First-principles data

InAs (indium arsenide) (F4̄3m), Ge_In at the ISF on the (111) plane, net charge +1 e by PBEsol on rescaled r2SCAN geometries (VASP) (remark: not checked against measurements; uncertain by about 0.005 eV from the potential step across the fault) => dopant segregation energy at the site closest to the fault plane, taken from the side of the polar fault with the lower dopant energy, negative values meaning segregation is favored 0.027 eV, minimum segregation energy over sites near the planar fault, for the side of the polar fault on which the defect has the lower energy, negative if bound to the fault 0.001 eV
atomic Si adsorbed on Si-terminated ZrSi2(021) (axes c < a < b) by r2SCAN+rVV10//rev-vdW-DF2 (remark: the same calculation in rev-vdW-DF2 missed its lab check) => reaction energy of formation from gaseous SiH₄ and gaseous H₂ -0.41 eV
clean (101̄0) surface of AlN, etch step *NH2 + *NH → *N + NH3(g) (NH3 forming from NH2 and a neighbouring NH; once the site has reacted with 3 HF), in-plane supercell area: 0.93 nm2 by ωB97M-V//r2SCAN+rVV10 (remark: not checked against measurements; a better way to the gas may need less) => energy to desorb the gaseous product 2.11 eV
Cl–H bond cleavage in adsorbed HCl on Rh(111), leaving Cl* and H* by optB88-vdW//rev-vdW-DF2 (remark: the same calculation in rev-vdW-DF2 missed its lab check; no saddle was found on the path) => barrier along the proposed path, relative to the adsorbed reactant 0.00 eV, highest energy on the proposed pathway, relative to the vapor-phase reactant -0.34 eV
amorphous In-Ga-Zn oxide (In:Ga:Zn = 2:2:1), O atom (bonded to 1 In and 3 Ga; 3.74 Å from the defect) at interstitial H (charge +1; as a hydroxyl; nearest metals Ga at 2.3 Å, Ga at 2.5 Å, Ga at 2.5 Å, In at 2.6 Å and Zn at 3.0 Å) by r2SCAN meta-GGA (remark: such values missed their lab check; a learned potential made the glass) => ¹⁷O quadrupolar coupling constant C_Q 2.91 MHz, EFG asymmetry parameter η 0.73
unsupported (111) nanosheet comprising 5 cationic layers of orthorhombic Pca21-HfO₂, P along [001], double-sided H₂O adsorption (1 per face) with 1 H⁺ removed at P+ and re-adsorbed at P−, all per 45 Å² cell by one-shot HSE06 on r2SCAN+rVV10 orbitals and geometries (remark: this method missed its lab check; sensitive to the arrangement of H; the k-mesh can miss a band edge) => bulk-referenced ionization potential of the positively polarized surface 7.78 eV, ionisation energy I from bulk Ev at the surface with negative bound charge 7.13 eV
elementary step CH₂* → CH* + H* on the Si-terminated (011) surface of IrSi (axes b < a < c) by harmonic transition-state theory on rev-vdW-DF2 (remark: this method missed its lab check on barriers) => log10 of the forward rate constant in s⁻¹ at 200 °C 1.6, log10 of the forward rate constant in s⁻¹ at 300 °C 3.6, log10 of the forward rate constant in s⁻¹ at 400 °C 5.0, log10 of the reverse rate constant in s⁻¹ at 300 °C, per site at unit coverages 9.1
clean (110) facet of Mo, reaction [S]* + Mo(CO)6 → [S]Mo(CO)5* + CO at a full inhibitor layer of hexanethiol (bound by HexSH → C6H13* + S* + ½ H2; 2.6 per nm²), 1.54 nm² periodic slab model by r2SCAN+rVV10 (remark: not checked against measurements; the separated products may be too high) => ΔE_rxn (separated reactants → separated products) 0.15 eV
gas-phase reaction [Zn(SiH3)2]2 → 2 Zn(SiH3)2 by CCSD(T)//PBE0-D3(BJ) (remark: not checked against measurements) => heat of dissociation at 298 K 37.0 kJ/mol
vacancy-compensated Mg-doped Pca2₁ ZrO₂, Mg on 3.12% of cation sites and vacancies on 1.56% of O sites, (001) film, 0% biaxial strain, one Zr₃₁MgO₆₃ SQS by r2SCAN+rVV10 => mean atomic charge of Mg from Bader analysis 1.77 e, mean atomic charge of Zr from Bader analysis 2.69 e, mean atomic charge of O from Bader analysis -1.35 e
formation of Al(N(CH₃)₂)* and H* from AlH(N(CH₃)₂)* on the IrAl(110) surface terminated by Al and Ir atoms by RPBE//rev-vdW-DF2 (remark: this method puts whole depositions too far uphill; a bond is so stretched that an adsorbate may be little more than its pieces) => reaction energy for separately adsorbed reactants and products -0.11 eV
glassy InGaZnO₄, O atom (bonded to 2 In and 1 Ga; 3.17 Å from the defect) at interstitial H (charge +1; as a hydroxyl; nearest metals Zn at 2.5 Å, Ga at 2.5 Å, In at 2.6 Å, In at 3.4 Å and In at 3.4 Å) by r2SCAN meta-GGA (remark: not checked against measurements; a learned potential made the glass; without the cell's charged background, about 0.2 eV higher per unit of positive charge; with the core hole its sign may differ) => initial-state O 1s core-level shift (CLS) from the mean O binding energy in the defect-free film -0.30 eV, initial-state ΔBE(O 1s) vs. the same atom without the defect 0.04 eV